Calculated properties

PBEsol ΔSCF on r²SCAN+rVV10 geometries gives a surface Hf atom (bonded to 6 O, and to O of the adsorbate; 1.6 Å below the adsorbate-free surface's top heavy atom; one of 2 alike) beside the adsorbed product of the step O-H* + Si(nPr)(OMe)3 → O-Si(nPr)(OMe)2* + MeOH on HfO2(-111) (monoclinic, hydroxylated, 2.3 terminal OH nm⁻² + 2.3 bridging OH nm⁻²) (adsorption density 0.76 nm⁻²) (remark: its lab check passed, but had no case like this; the product may have lower forms; less sure for a transition metal in a compound) a core-level Hf 4f7/2 binding-energy shift (relative to the substrate's own line) of 0.13 eV.